DFT results

Calculations on a-Hf-Ge-Ta-O (cation ratio Hf:Ge:Ta = 59:22:19) with r2SCAN+rVV10 (remark: a learned potential made the glass; this method failed its lab check; its conductivities tend to be low) yield a Allen-Feldman thermal conductivity (100 K) of 0.373 W/(m K), a Allen-Feldman thermal conductivity (150 K) of 0.506 W/(m K), a Allen-Feldman thermal conductivity (200 K) of 0.607 W/(m K), a Allen-Feldman thermal conductivity (250 K) of 0.683 W/(m K), a Allen-Feldman thermal conductivity (400 K) of 0.813 W/(m K) and a Allen-Feldman thermal conductivity (500 K) of 0.855 W/(m K).

With r2SCAN+rVV10, we obtain for amorphous arsenic-tellurium (27 at.% As and 73 at.% Te) (remark: a learned potential made the glass; this method failed its lab check; its conductivities tend to be low) a Allen-Feldman thermal conductivity (600 K) of 0.131 W/(m K).

With r2SCAN+rVV10, we obtain for a-Si-Al-Li-Ba-O (cation ratio Si:Al:Li:Ba = 47:29:17:7) (remark: a learned potential made the glass; this method failed its lab check; its conductivities tend to be low) a Allen-Feldman thermal conductivity (600 K) of 1.12 W/(m K).

Calculations on a-Hf22.8Y8.3Al6.8O49.7N12.4 with r2SCAN+rVV10 (remark: a learned potential made the glass; this method failed its lab check; its conductivities tend to be low) yield a Allen-Feldman thermal conductivity (100 K) of 0.390 W/(m K), a Allen-Feldman thermal conductivity (150 K) of 0.538 W/(m K), a Allen-Feldman thermal conductivity (200 K) of 0.650 W/(m K), a Allen-Feldman thermal conductivity (250 K) of 0.733 W/(m K), a Allen-Feldman thermal conductivity (400 K) of 0.869 W/(m K) and a Allen-Feldman thermal conductivity (500 K) of 0.911 W/(m K).

Calculations on amorphous C85Si10H5 at 2.803 g/cm³ with r2SCAN+rVV10 (remark: a learned potential made the glass; this method failed its lab check; its conductivities tend to be low) yield a Allen-Feldman thermal conductivity (600 K) of 2.20 W/(m K).

Calculations on a-Si30.2La9.5O31.3N28.9 with r2SCAN+rVV10 (remark: a learned potential made the glass; this method failed its lab check; its conductivities tend to be low) yield a Allen-Feldman thermal conductivity (100 K) of 0.343 W/(m K), a Allen-Feldman thermal conductivity (150 K) of 0.499 W/(m K), a Allen-Feldman thermal conductivity (200 K) of 0.617 W/(m K), a Allen-Feldman thermal conductivity (250 K) of 0.704 W/(m K), a Allen-Feldman thermal conductivity (400 K) of 0.860 W/(m K) and a Allen-Feldman thermal conductivity (500 K) of 0.915 W/(m K).

Calculations on amorphous Zn63Al22W10Mg5 oxide with r2SCAN+rVV10 (remark: a learned potential made the glass; this method failed its lab check; its conductivities tend to be low) yield a Allen-Feldman thermal conductivity (600 K) of 0.841 W/(m K).

Calculations on amorphous In67Al33 oxide with r2SCAN+rVV10 (remark: a learned potential made the glass; this method failed its lab check; its conductivities tend to be low) yield a Allen-Feldman thermal conductivity (600 K) of 0.895 W/(m K).

Calculations on amorphous Al65Si19La16 oxide with r2SCAN+rVV10 (remark: a learned potential made the glass; this method failed its lab check; its conductivities tend to be low) yield a Allen-Feldman thermal conductivity (100 K) of 0.429 W/(m K), a Allen-Feldman thermal conductivity (150 K) of 0.644 W/(m K), a Allen-Feldman thermal conductivity (200 K) of 0.805 W/(m K), a Allen-Feldman thermal conductivity (250 K) of 0.923 W/(m K), a Allen-Feldman thermal conductivity (400 K) of 1.12 W/(m K) and a Allen-Feldman thermal conductivity (500 K) of 1.19 W/(m K).

Calculations on amorphous germanium-tellurium-sulfur (7 at.% Ge, 38 at.% Te and 55 at.% S) with r2SCAN+rVV10 (remark: a learned potential made the glass; this method failed its lab check; its conductivities tend to be low) yield a Allen-Feldman thermal conductivity (600 K) of 0.145 W/(m K).

Calculations on amorphous germanium-silicon-tellurium (21 at.% Ge, 40 at.% Si and 39 at.% Te) with r2SCAN+rVV10 (remark: a learned potential made the glass; this method failed its lab check; its conductivities tend to be low) yield a Allen-Feldman thermal conductivity (100 K) of 0.139 W/(m K), a Allen-Feldman thermal conductivity (150 K) of 0.152 W/(m K), a Allen-Feldman thermal conductivity (200 K) of 0.157 W/(m K), a Allen-Feldman thermal conductivity (250 K) of 0.161 W/(m K), a Allen-Feldman thermal conductivity (400 K) of 0.165 W/(m K) and a Allen-Feldman thermal conductivity (500 K) of 0.166 W/(m K).

Calculations on a-La-Te-O (cation ratio La:Te = 31:69) with r2SCAN+rVV10 (remark: a learned potential made the glass; this method failed its lab check; its conductivities tend to be low) yield a Allen-Feldman thermal conductivity (600 K) of 0.546 W/(m K).